Computed values

At the transition-state theory on optB88-vdW//r2SCAN+rVV10 level, Si2H6 adsorbed on amorphous SiO<sub>2</sub> with a methylated surface, used as a model of SiOCH, having 2.8 Si-CH<sub>3</sub> and 1.4 OH per square nanometer (simulation cell cross-section 1.45 nm²) (remark: not checked against measurements; one patch of a glass that a learned potential made; the slab may have a lower form) shows an Arrhenius activation energy for molecular desorption (250 °C) of 0.49 eV, a log10 of the rate coefficient for molecular desorption in s⁻¹ at 150 °C of 9.3, a log10 of the rate coefficient for molecular desorption in s⁻¹ at 250 °C of 10.4, a log10 of the rate coefficient for molecular desorption in s⁻¹ at 350 °C of 11.2 and a log10 of the rate coefficient for molecular desorption in s⁻¹ at 450 °C of 11.7.
According to transition-state theory on rev-vdW-DF2//r2SCAN+rVV10, MoCl5 adsorbed on a full inhibitor layer of 2,2,6,6-tetramethyl-3,5-heptanedione (enol) (bound by Hthd + NH2* → C11H19O2* + NH3; 1.7 per nm²) on amorphous Si<sub>3</sub>N<sub>4</sub> with 4.3×10¹⁴ cm⁻² NH<sub>2</sub> and 4.3×10¹⁴ cm⁻² NH (simulation cell cross-section 1.16 nm²) (remark: not checked against measurements; its electronic state is in doubt; one patch of a glass that a learned potential made; the slab has a lower form; with estimated vibrations) has an Arrhenius activation energy for molecular desorption (400 °C) of 0.56 eV, a log10 of the rate coefficient for molecular desorption in s⁻¹ at 250 °C of 11.0, a log10 of the rate coefficient for molecular desorption in s⁻¹ at 400 °C of 12.2 and a log10 of the rate coefficient for molecular desorption in s⁻¹ at 550 °C of 12.9.
At the transition-state theory on optB88-vdW//r2SCAN+rVV10 level, Mo(CO)6 adsorbed on a full inhibitor layer of (dimethylamino)trimethylsilane (bound by SiMe3(NMe2) → SiC5H14N* + ½ H2; 2.0 per nm²), less one molecule per cell, on W(110) (clean surface) (simulation cell cross-section 1.48 nm²) (remark: not checked against measurements; with estimated vibrations) shows an Arrhenius activation energy for molecular desorption (250 °C) of 0.81 eV, a log10 of the rate coefficient for molecular desorption in s⁻¹ at 150 °C of 9.8, a log10 of the rate coefficient for molecular desorption in s⁻¹ at 250 °C of 11.7 and a log10 of the rate coefficient for molecular desorption in s⁻¹ at 350 °C of 12.9.